Computed values

We ran r²SCAN on Ce1 Cu1 Li1 S3 (P2$_{1}$/m) and found that its principal EFG component V$_{zz}$ at the Li site is -0.04 ×10²¹ V/m², its η$_{Q}$(Li) is 0.43, its absolute value of eQV_zz/h at the lithium nucleus is 0.038 MHz, its highest NQR transition frequency for Li is 0.020 MHz, its principal EFG component V$_{zz}$ at the Cu site is 0.25 ×10²¹ V/m² and its η$_{Q}$(Cu) is 0.83.
When L10 CoNi is calculated with r²SCAN, the ΔH$_{f}$ is -0.01 eV atom⁻¹.